r2SCAN+rVV10 gives C32H36N8O2Tl2 (space group P-1) a mean Bader charge on thallium atoms of 1.12 e, a mean Bader charge on carbon atoms of 0.04 e, a mean Bader charge on oxygen atoms of -1.20 e, a mean Bader charge on nitrogen atoms of -0.48 e and a mean Bader charge on hydrogen atoms of 0.07 e.
r2SCAN+rVV10 predicts that ZnTlI3 (space group P1) has a mean Bader charge on thallium atoms of 0.65 e, a mean Bader charge on zinc atoms of 0.80 e and a mean Bader charge on iodine atoms of -0.48 e.
DFT-r2SCAN predicts that In13Au9Ba4 (space group P-6m2) has a mean Bader charge on barium atoms of 1.30 e, a mean Bader charge on gold atoms of -1.10 e and a mean Bader charge on indium atoms of 0.36 e.
DFT-r2SCAN gives Y4Ga3Si (space group Pmm2) a mean Bader charge on yttrium atoms of 1.55 e, a mean Bader charge on gallium atoms of -1.50 e and a mean Bader charge on silicon atoms of -1.71 e.